Calculated properties

Q: What does r2SCAN+rVV10 give for trigonal Ac₄Cl₃Si₂ [P-3m1, #164]?
A: The calculated E_g is 0.0 eV.